Simulation summary

## Fe₁₃Ge₂ (131) surface [P1̄]
DFT-r2SCAN results
work function φ: 4.71 eV

## Ti4Ni4Si7 [I4/mmm], (501) surface, no spin
DFT-r2SCAN results
work function φ: 4.42 eV

## SnLa₂CaN (110) surface [P4/mmm]
DFT-r2SCAN results
work function φ: 2.31 eV

## AuOsSc₂ (110) surface [Fm3̄m]
DFT-r2SCAN results
work function φ: 3.97 eV

## Ta₂HfB₆ (101̄1) surface [P6/mmm]
DFT-r2SCAN results
work function φ: 3.69 eV

## NaPd5Si2 [I4/mmm], (101) surface
DFT-r2SCAN results
work function φ: 3.61 eV

## Ru₂WLi (110) surface [Fm3̄m]
DFT-r2SCAN results
work function φ: 4.36 eV

## Ti5CuSb2 [I4/mcm], (101) surface
DFT-r2SCAN results
work function φ: 3.77 eV

## Mn3Pt [P63/mmc], (10-11) surface
DFT-r2SCAN results
work function φ: 4.00 eV

## Fe₅Mn₃ (221) surface [Cmmm]
DFT-r2SCAN results
work function φ: 4.60 eV

## Pt₆Ca₂Si₃ (101̄0) surface [P6̄2m]
DFT-r2SCAN results
work function φ: 4.63 eV

## Pt₈Zr (411) surface [I4/mmm]
DFT-r2SCAN results
work function φ: 5.16 eV